DFT results

V_O–S pair near the amorphous Al<sub>2</sub>O<sub>3</sub>/β-Ga<sub>2</sub>O<sub>3</sub>(-201) heterointerface, in the amorphous Al<sub>2</sub>O<sub>3</sub>, 1.1 Å away from interface 1 / r²SCAN (remark: one site in one model; a lower structure may be missing; the passivant doesn't stay bonded at the defect; includes a wider rearrangement of the stack; its depth differs with its charge; not checked against measurements) / binding energy (positive if bound) relative to a free S atom (Fermi level at the VBM of β-Ga2O3): 5.80 eV
V_O–S complex near the Si(001)/HfO<sub>2</sub> interface, d = 0.3 Å from interface 1 (upper Si(001)/a-HfO<sub>2</sub> interface) into amorphous HfO<sub>2</sub> / r²SCAN (remark: one site in one model; a lower structure may be missing; includes a wider rearrangement of the stack; not checked against measurements) / binding energy (positive if bound) relative to a free S atom (charge +2 before and after): 6.19 eV